Computed values

orthorhombic SrLaVO4 in No. 65
functional: OFR2
density of states within about 0.4 eV of the Fermi level: 0.276 states/eV per atom
spin polarisation near the Fermi level: 93.87 %
largest spin moment on one atom: 1.740 μB